First-principles data

* amorphous In-Zn-O with In:Zn = 1:5, Zn atom (neighbours O at 1.94, 1.97 and 2.09 Å; H at 1.66 Å; nearest metal Zn at 2.46 Å; 1.66 Å from the defect) at interstitial H (charge -1; as H on metal; nearest metals Zn at 1.7 Å, Zn at 1.7 Å, Zn at 2.6 Å, In at 2.6 Å and In at 3.3 Å): LAK on r²SCAN geometries (remark: such values missed their lab check; a learned potential made the glass; usually not the lowest form at this charge) ⁶⁷Zn quadrupolar coupling constant C_Q 22.4 MHz, electric-field-gradient (EFG) asymmetry η 0.58
* dication [Ni(C6H5N3)2(H2O)4]²⁺ in water, octahedral, triplet, ligand bound by 2 ring N, protonated at ring N ×2; ligand, in any protonation state: benzotriazole: B3LYP-D4/C-PCM with no outer waters Ni–N(ring) bond length 2.060 Å, Ni–O(water) bond distance 2.114 Å
* amorphous Si3N4 with 4.3 F and 4.3 NH per nm², etch step (*N)SiF3 + Cl(g) → *N• + SiClF3(g) (Cl• breaking the last Si-N back bond, from the Si side; once the site has reacted with 2 HF), starting geometry around one Si atom: Si-F bonds of 1.57, 1.58 and 1.58 Å, Si-N bond of 1.67 Å, in a cell of 1.16 nm²: HSE06-D3(BJ)//r²SCAN+rVV10 (remark: not checked against measurements; one patch of a glass that a learned potential made; one site of one small amorphous model; the surface is metastable, as it has a lower form; without the halogen atom's spin-orbit coupling) adsorption energy E_ads prior to reaction, with negative values for exothermic adsorption -1.08 eV
* aminated monoclinic HfO2(001), with 3.8 bridging NH2 and 3.8 bridging OH per nm², then modified (added HCl: 5.7 per nm²), recoil ejection of NH4 from the surface, kick along the outward normal to the group NH4 as a whole, which has no covalent bonds to the surface and whose N lies 0.54 Å below the highest atom, 1.06 nm² cell at 0 K, one trajectory after a recoil of 1.122 eV, the departing fragment being the kicked atoms with any ligands that hung on them, less any that have broken away: r²SCAN molecular dynamics (remark: may be off, as the trajectory didn't conserve energy well) out-of-plane kinetic energy of the departing fragment at 175.3 fs 0.09 eV
* Al(N(CH3)2)2 adsorbed on Al/Rh-terminated RhAl(110) precovered with 11.9 Al per nm², supercell area of 1.01 nm²: RPBE//rev-vdW-DF2 (remark: the same calculation in rev-vdW-DF2 missed its lab check on clean surfaces) reaction energy to form it from solid aluminum and gaseous CH4, NH3 and H2 3.12 eV, adsorption energy difference from the bare surface (positive if weaker) 0.00 eV
* near-interface H interstitial in the o-HfO2(100)/a-SiO2 stack, 4.0 Å into the orthorhombic HfO2 from interface 2, bonded to 1 O at charge +1, bonded to 3 Hf at charge -2, Fermi level at the VBM of orthorhombic HfO2, against H2 molecules: HISS (remark: one site in one model; its depth differs with its charge; not checked against measurements) formation energy of the defect with charge q = -2 12.52 eV
* amorphous InGaZnO4 with 6.9 OH per nm², band of the antisymmetric deformation of CH3 bonded to C (6 modes per cell) at the reacting site before the step O-SiH2(NHtBu)* + H2O → O-SiH2(OH)* + tBuNH2 (earlier: SiH2(NHtBu)2 binds at O-H and loses NHtBu as tBuNH2), 1.2 nm² cell: DFT-PBEsol (remark: not checked against measurements; one small patch, and a learned potential made the glass) IR intensity per cell with the field normal to the surface 12 km/mol
* vapor-phase conversion of RhH(PF3)3 into RhH2Cl(PF3)3 via HCl oxidative addition: ωB97M-V//ωB97X-D3(BJ) (remark: this method missed its lab check on transition metals' reaction enthalpies) ΔH_rxn at 298 K -62.4 kJ/mol, Gibbs free energy of reaction at 100 °C and 1 bar -3.9 kJ/mol, Gibbs free energy of reaction at 200 °C and 1 bar 12.3 kJ/mol, Gibbs free energy of reaction at 300 °C and 1 bar 28.5 kJ/mol, Gibbs free energy of reaction at 400 °C and 1 bar 44.7 kJ/mol
* TaN (P-62m), Be on N's site: RPBE on r²SCAN geometries (remark: not checked against measurements; may not be converged with the cell's size) heat of solution of beryllium (references: bulk Be, N2) 4.37 eV
* alpha-aluminum oxide, molybdenum interstitial (Mo(i)), charge +2, spin 1, about S6 symmetry, nucleus: O with 4 Al at 1.86 to 1.99 Å, 3.3 Å from the atom with the most spin, mean of 6 alike: DD-PBE0 on HSE06 geometries ¹⁷O hyperfine coupling (A_xx + A_yy + A_zz)/3 0.47 MHz, anisotropic ¹⁷O hyperfine coupling constant b (A∥ = a + 2b) -0.23 MHz, ¹⁷O quadrupole coupling constant 2.38 MHz, net spin within the atom's Voronoi cell 0.001 electrons
* monoclinic ZrO2 (P21/c), Ge on Zr's site next to Si on Zr's site, charge -2: DFT-r2SCAN Bader charge on a single O atom at 3.0 Å from the defect centre -1.31 e, Bader charge on a single O atom at 3.1 Å from the defect centre -1.30 e, Bader charge on a single O atom at 3.4 Å from the defect centre -1.53 e, Bader charge on a single O atom at 3.5 Å from the defect centre -1.33 e, q_Bader(O) averaged over 2 atoms 4.0 Å from the defect center -1.31 e, Bader charge on a single O atom at 4.4 Å from the defect centre -1.32 e
* GaMe3 adsorbed on GaAs(110), with one OH on each top Ga and one H on each top As, coverage 0.74 per nm², reacted: split into GaC2H7O (with OH from the surface, unbound) and CH3 (on Ga), 1 Ga-C bond opened: rev-vdW-DF2//r²SCAN+rVV10 (remark: not checked against measurements; the surface is metastable, as it has a lower form; other products may be lower) reactive adsorption energy from the gas (negative if exothermic) -1.52 eV
* gas-phase dissociation PMe2(OiPr) → PMe2 + OiPr: PBE0-D3(BJ)//ωB97X-D3(BJ) (remark: not checked against measurements) D_0 3.46 eV
* CH4 adsorbed on Al/Cu-terminated η2-CuAl(001) (axes b < c < a): detailed balance with unit sticking on optB88-vdW//rev-vdW-DF2 (remark: the same calculation in rev-vdW-DF2 missed its lab check on binding energies) log10 k_des(200 °C) in s⁻¹ 10.8, log10 k_des(300 °C) in s⁻¹ 10.9, log10 k_des(400 °C) in s⁻¹ 10.9
* splitting of the B–O bond of B(OH)2-OSi(OH)3 (a molecular model of borosilicate glass) on reaction with H3PO4 in water, microsolvated by 4 extra waters, 1 mol/L etchant, associative route: PBE0-D3(BJ)/SMD//B3LYP-D4 (remark: this method missed its lab check) free energy of the pre-reaction complex with respect to the isolated reactants at 25 °C 7.8 kJ/mol, activation free energy from the separated reactants to the first transition state (B–O bond formation) at 25 °C 34.3 kJ/mol, relative Gibbs energy of intermediate 1 (adduct, 25 °C, separated reactants = 0) 23.2 kJ/mol, Gibbs energy ΔG of transition state 2 (transfer of hydrogen) relative to the infinitely separated reactants at 25 °C 43.7 kJ/mol, Gibbs energy ΔG of the 2nd intermediate (addition complex) relative to the infinitely separated reactants at 25 °C 41.9 kJ/mol, relative Gibbs energy of TS3 (B-O scission, 25 °C, separated reactants = 0) 51.6 kJ/mol
* Pd impurity at the coincidence-matched Ru(0001)/Ta(110) (bcc) heterointerface, solute on the most compressed Ru site, 1 solute per 0.76 nm², 6:5 surface-cell match, 19.5° rotation, Ta strained 0.2% and -1.8%: DFT-r2SCAN (remark: not checked against measurements; an idealized interface, with no sites tried inside the Ta) E_seg relative to a substitutional site in bulk Ru (negative if bound) -0.06 eV